First-principles data

compound; space group; experimental value; method; result
InBaNaSb₂; I4̄m2; -; r2SCAN meta-GGA; V/N 32.3 Å^3/atom
Pb₂CdNa; I4/mmm; -; DFT-LDA; ΔE_f -0.10 eV atom⁻¹
cobalt orthovanadate; R3̄m; Co3V2O8 (orthorhombic, Cmce): density = 4.7 g/cm³; r2SCAN+rVV10; density 4.86 g/cm^3
SnSrSe₂; Pmm2; -; r2SCAN+rVV10; ΔE_f -1.41 eV atom⁻¹
AuBaF₅; Cmme; -; r2SCAN meta-GGA; ΔE_f -2.46 eV atom⁻¹
Ta₄GaTe₄Se₄; F4̄3m; -; DFT (PBE); ΔE_f -0.59 eV atom⁻¹
PtCoF₆; R3̄; density = 6.09 g/cm³ (LiSbF6 type, powder); r2SCAN meta-GGA; "density 6.23 g/cm^3; formation energy ΔE_cp relative to the most competing phases -89 meV atom⁻¹; energy of cohesion 3.80 eV atom⁻¹"
magnesium cyanamide; R3̄m; -; r2SCAN+rVV10; V/N 10.8 Å^3/atom
Ca4MgO5; R-3m; -; r2SCAN meta-GGA; ΔE_f -3.11 eV atom⁻¹
SnAu₂La; P6₃/mmc; -; r2SCAN meta-GGA; V/N 24.2 Å^3/atom
VMnO₃F₃; P1; -; DFT (PBEsol); magnetic moment 0.00 μB/atom
SnCaP₂; I4̄2d; -; r2SCAN meta-GGA; V/N 26.9 Å^3/atom
Fe(NH3)(NH2)Cl; P1; -; r2SCAN+rVV10; computed lowest direct bandgap 1.19 eV
Ca₃SrB₁₆O₂₈; Pm; -; r2SCAN meta-GGA; "density 3.52 g/cm^3; formation energy ΔE_cp relative to the most competing phases 6 meV atom⁻¹; energy of cohesion 6.69 eV atom⁻¹"
La3Y2Pb3; P63/mcm; -; r2SCAN meta-GGA; "density 7.63 g/cm^3; formation energy ΔE_cp relative to the most competing phases 11 meV atom⁻¹; energy of cohesion 4.30 eV atom⁻¹; DOS at the Fermi level 0.57 per eV per atom"
As₂OI₄; P1̄; -; r2SCAN+D4; magnetic moment 0.00 μB/atom